Simulation summary

| compound | case | method | remark | result |
|---|---|---|---|---|
| Si3N4 in the amorphous state | reaction Si-N + H2S → Si-SH + H-N of one molecule with one Si-N bond, at one 1.81 Å bond picked as typical, with the attacked Si bonded to 4 N, and the leaving N to 3 Si at angles of 114° and 125° to the bond | rev-vdW-DF2 on r2SCAN+rVV10 geometries | the same calculation in r2SCAN+rVV10 missed its lab check on reaction energies; a learned potential made the glass; other bonds change too | energy of the product minus that of the free molecule plus the empty glass 3.88 eV |
| gaseous BEtCl | name: chloro(ethyl)boron | CCSD(T)//ωB97X-D3(BJ) | not checked against measurements | IP_vert 7.87 eV; vertical electron affinity EA_v 0.18 eV; adiabatic electron affinity 0.78 eV; vertical detachment energy of the anion 1.25 eV |
| ZrCl4 + SiH2I2 → ZrCl3I + SiH2ClI (gas-phase ligand exchange) | - | ωB97X-D3(BJ) | - | reaction entropy ΔSr (298 K, 1 bar) 14.5 J/(mol K); zero-point energy correction to the reaction enthalpy 0.8 kJ/mol |
| gas-phase ion-pair formation e⁻ + Pd(allyl)F → Pd(allyl)⁺ + F⁻ + e⁻ | - | B2GP-PLYP-D3(BJ)//ωB97X-D3(BJ) | not checked against measurements | Eth (thermochemical, 0 K) 7.38 eV |